DFT results

- Mo$_3$In (P4/mmm), on the lattice of Ta3In: HSE12s theoretical band gap 0.00 eV
- Lu$_2$TaNbO$_8$ (I$\bar{4}$): DD-r²SCANH theoretical band gap 6.29 eV
- BaNa$_2$La (P4/mmm): BLYP theoretical band gap 0.00 eV
- SrCa3Ge4 (Cm), +2% uniaxial strain along [100]: OFR2 theoretical band gap 0.00 eV